4H-SiC (P63mc), Al on Si's site next to Si on C's site, in its lowest form at each charge by DD-r2SCAN (remark: the pair may not be bound; not checked against measurements) -> lowest of the three principal elastic dipole components, charge -1, Fermi level pinned to the VBM (positive = lattice dilation) 27.4 eV, median eigenvalue of P_ij for q = -1 and E_F = E_v (positive = lattice expansion) 27.5 eV, highest elastic dipole principal value for the defect with charge -1, Fermi level at the top of the valence band (expansion positive) 27.5 eV
rhombohedral lanthanum aluminium oxide (R-3c), Si_Al-Vac_La associate, charge-state-specific ground-state geometry by HSEsol (remark: rough, as the host's stress is far from linear; the supercell may bias an open shell's anisotropy; not checked against measurements) -> lowest of the three principal elastic dipole components, charge -1, Fermi level pinned to the VBM (positive = lattice dilation) -12.9 eV, median eigenvalue of P_ij for q = -1 and E_F = E_v (positive = lattice expansion) -6.3 eV, highest elastic dipole principal value for the defect with charge -1, Fermi level at the top of the valence band (expansion positive) -4.3 eV
quartz (silicon(IV) oxide) (P3₂21), Hf_Si-Kᵢ associate, charge-state-specific ground-state geometry by DD-r2SCAN (remark: depends on the cell's size; not checked against measurements) -> lowest of the three principal elastic dipole components, charge +1, Fermi level pinned to the VBM (positive = lattice dilation) 3.8 eV, median eigenvalue of P_ij for q = +1 and E_F = E_v (positive = lattice expansion) 10.6 eV, highest elastic dipole principal value for the defect with charge +1, Fermi level at the top of the valence band (expansion positive) 20.0 eV
wurtzite gallium mononitride (P6₃mc), Mn_Ga-P_N associate, charge-state-specific ground-state geometry by DD-r2SCAN (remark: not checked against measurements) -> lowest of the three principal elastic dipole components, charge +1, Fermi level pinned to the VBM (positive = lattice dilation) 9.9 eV, median eigenvalue of P_ij for q = +1 and E_F = E_v (positive = lattice expansion) 16.4 eV, highest elastic dipole principal value for the defect with charge +1, Fermi level at the top of the valence band (expansion positive) 23.6 eV
c-elemental silicon, Se_Si-Vac_Si associate, charge-state-specific ground-state geometry by HSE06 hybrid DFT (remark: the spin is unsure) -> lowest principal elastic dipole moment at charge 0 (positive sign: defect expands the lattice) -9.4 eV, middle principal value of the elastic dipole tensor P_ij at q = 0 (positive = expands the crystal) -9.4 eV, maximum eigenvalue of the elastic dipole tensor P_ij for q = 0 (positive = expansive) 0.2 eV
wurtzite AlN (P63mc), Si on Al's site next to Zr on Al's site, in its lowest form at each charge by r2SCAN meta-GGA (remark: not checked against measurements) -> lowest principal elastic dipole moment at charge 0 (positive sign: defect expands the lattice) 4.3 eV, middle principal value of the elastic dipole tensor P_ij at q = 0 (positive = expands the crystal) 10.5 eV, maximum eigenvalue of the elastic dipole tensor P_ij for q = 0 (positive = expansive) 14.9 eV
θ-aluminum(III) oxide (C2/m), Mg_Al-Si_Al associate, charge-state-specific ground-state geometry by r2SCAN meta-GGA (remark: the pair may not be bound; not checked against measurements) -> lowest of the three principal elastic dipole components, charge -2, Fermi level pinned to the VBM (positive = lattice dilation) 4.2 eV, median eigenvalue of P_ij for q = -2 and E_F = E_v (positive = lattice expansion) 13.0 eV, highest elastic dipole principal value for the defect with charge -2, Fermi level at the top of the valence band (expansion positive) 21.2 eV
monoclinic hafnium(IV) oxide, Lu_Hf-Vac_O associate, charge-state-specific ground-state geometry by r2SCAN meta-GGA (remark: not checked against measurements) -> lowest of the three principal elastic dipole components, charge +1, Fermi level pinned to the VBM (positive = lattice dilation) 2.2 eV, median eigenvalue of P_ij for q = +1 and E_F = E_v (positive = lattice expansion) 5.2 eV, highest elastic dipole principal value for the defect with charge +1, Fermi level at the top of the valence band (expansion positive) 6.5 eV
C-type yttrium sesquioxide, Al_Y-Hf_Y associate, charge-state-specific ground-state geometry by DD-r2SCAN (remark: not checked against measurements) -> lowest of the three principal elastic dipole components, charge +1, Fermi level pinned to the VBM (positive = lattice dilation) -26.3 eV, median eigenvalue of P_ij for q = +1 and E_F = E_v (positive = lattice expansion) -13.3 eV, highest elastic dipole principal value for the defect with charge +1, Fermi level at the top of the valence band (expansion positive) -9.0 eV
α-calcium difluoride, La_Ca-La_Ca associate, charge-state-specific ground-state geometry by DD-r2SCAN (remark: the pair may not be bound; not checked against measurements) -> lowest of the three principal elastic dipole components, charge +2, Fermi level pinned to the VBM (positive = lattice dilation) 13.9 eV, median eigenvalue of P_ij for q = +2 and E_F = E_v (positive = lattice expansion) 14.2 eV, highest elastic dipole principal value for the defect with charge +2, Fermi level at the top of the valence band (expansion positive) 14.4 eV
β-Ga2O3 (C2/m), Hf on Ga's site next to Li on Ga's site, in its lowest form at each charge by HSE06 hybrid DFT (remark: the supercell may bias an open shell's anisotropy; not checked against measurements) -> lowest principal elastic dipole moment at charge 0 (positive sign: defect expands the lattice) 10.0 eV, middle principal value of the elastic dipole tensor P_ij at q = 0 (positive = expands the crystal) 12.1 eV, maximum eigenvalue of the elastic dipole tensor P_ij for q = 0 (positive = expansive) 14.5 eV
monoclinic ZrO2 (P21/c), F on O's site next to La on Zr's site, in its lowest form at each charge by r2SCAN meta-GGA (remark: not checked against measurements) -> lowest principal elastic dipole moment at charge 0 (positive sign: defect expands the lattice) 12.1 eV, middle principal value of the elastic dipole tensor P_ij at q = 0 (positive = expands the crystal) 19.5 eV, maximum eigenvalue of the elastic dipole tensor P_ij for q = 0 (positive = expansive) 21.4 eV